DFT results

Ta11Cr [Cmmm], at 4 GPa by r2SCAN meta-GGA => cell volume per atom 17.2 Å³ per atom
Nb2Ni3 [I4/mmm] by r2SCAN meta-GGA => near-Fermi-level density of states (DOS, window half-width ≈ 0.2 eV) 1.173 states/eV per atom
Na3CrH6 [C2/m], -1.5% biaxial strain in the (001) plane by TM => largest local magnetic moment (spin contribution) 0.955 μB
Pt3AuGa4 [P4/mmm] by r2SCAN meta-GGA => cell volume per atom 15.4 Å³ per atom
Tl5Sn3 [P4/mmm] by HSE06 hybrid DFT (remark: doubtful: it relaxed to a cell whose proportions differ from the given one's by over 8%) => calculated band gap 0.00 eV
RuNi2Al3 [P-3m1] by PBEsol+DMFT => largest paramagnetic-state d-shell local moment at long times 0.090 μB, maximum instantaneous local moment of a d shell 1.349 μB, mass enhancement factor 1.190
Li2MnSiSe4 [I-42m], +2.25% biaxial strain in the (001) plane, other dimensions held by r2SCAN meta-GGA => calculated band gap 2.00 eV
PtMoO4 [P2/c] by DFT-LDA (remark: doubtful: it includes the strain energy of another functional's geometry) => heat of formation -1.55 eV per atom
C9H7P3 [P-1] by r²SCAN+D3(BJ) (remark: doubtful: it includes the strain energy of another functional's geometry) => heat of formation 0.25 eV per atom
Mn4Ni5 [I4/mmm], +1.5% biaxial strain in the (001) plane by r2SCAN meta-GGA (remark: not the ground state) => net magnetic moment μ 2.02 Bohr magnetons per atom
C4Cl6 [R-3m], at 4.5 GPa by r²SCANh => calculated band gap 4.74 eV
AgSbSe2 [R-3m] by DFT (PBEsol) => elastic stiffness constant C33 80.36 GPa, elastic stiffness constant C44 25.43 GPa, ν_VRH 0.358, longitudinal acoustic velocity (polycrystalline average) 3.782 km/s, isotropic aggregate VS 1.779 km/s, elastic Debye temperature θD 210.3 K; vs lab value: AgSbSe2 (Fm-3m): Debye temperature 175 K
gamma-MoNi3 by OFR2 => near-Fermi-level density of states (DOS, window half-width ≈ 0.2 eV) 0.768 states/eV per atom
RhRu4Ni3 [P2/m] by DFT (PBEsol) => heat of formation 0.15 eV per atom
La4InGaN2 [P-6m2] by MACE-MPA-0 (machine-learned potential) => lowest optical phonon frequency at Γ (imaginary shown as negative) 29.98 1/cm
ZrTi6C2N5 [Cm], -2% uniaxial strain along [010] by GFN1-xTB (tight binding) => cell volume per atom 9.4 Å³ per atom
CH3F [P21/c], at 4 GPa by rVV10 (remark: doubtful: the cells may differ in a second way, such as a distortion that only some of them made, so their differences needn't come from the stated change) => hole effective mass (harmonic mean over directions) 2.186 m_e
ZnSnCl6 [P312] by DFT (PBEsol) => hole effective mass (harmonic mean over directions) 0.895 m_e, VRH shear modulus G 18.13 GPa, VRH-averaged elastic modulus E 47.26 GPa, elastic stiffness constant C11 63.34 GPa, elastic stiffness constant C12 27.24 GPa
ditantalum pentoxide [C2/m], +2.4% uniaxial strain along [001] by mBJ (remark: doubtful) => hole effective mass (harmonic mean over directions) 1.724 m_e
Sc2TiIn [P4/mmm] by PET-OMat-S (machine-learned potential) => heat of formation -0.19 eV per atom
MgAlInSiO6 [R3] by HSE06+BSE => n(589 nm) with excitonic effects 1.868
TiNb2Si2 [P4/mbm] by DFT-LDA => near-Fermi-level density of states (DOS, window half-width ≈ 0.2 eV) 0.289 states/eV per atom
La4SnPTe2 [P2/m] by r2SCAN meta-GGA => cell volume per atom 33.2 Å³ per atom
VCuZn2 [P4/mmm] by N12 (remark: not the ground state) => bulk modulus B0 113 GPa